Computed values

formula  system  functional  remark  result
α-cristobalite SiO2(101) with a single-silanol density of 4.9 nm⁻²  reaction O-Sn(OMe)3* + NH3 → O-Sn(NH2)(OMe)2* + MeOH (co-reactant's ligand exchange; following O-H* + Sn(OMe)4 → O-Sn(OMe)3* + MeOH; the grafted Sn is bonded to one O and one OH of the surface), calculated in a cell of 1.63 square nanometers  r2SCAN+rVV10  charges from the smooth valence density  Bader charge QB (reacting Sn, TS) 2.41 e; Bader charge QB (reacting N, TS) -1.39 e
adsorbate-free rutile SnO2(110)  etch step NF3(g) → 2 F (each on 1 Sn) + NF (on 1 O) (NF3 breaking its N-F bond), computational cell spanning 1.29 nm² in the surface plane  r2SCAN+rVV10  sensitive to the slab's thickness; charges from the smooth valence density  net atomic charge of the reacting Sn in the TS from Bader analysis 2.56 e; net atomic charge of the reacting O in the TS from Bader analysis -1.18 e; net atomic charge of the reacting N in the TS from Bader analysis 0.93 e; net atomic charge of the reacting F in the TS from Bader analysis -0.46 e